Computed values

When the etch step (*O)SiF(CH3)2 + HF(g) + NH3(g) → *OH + NH3(g) + SiF2(CH3)2(g) (HF breaking the last Si-O back bond, with NH3 as the proton's relay) on α-cristobalite SiO2(101) with 4.9 single silanols per nm² (1.63 nm² cell) is calculated with r²SCAN+rVV10, the length of the newly formed O–H bond in the product is 0.96 Å.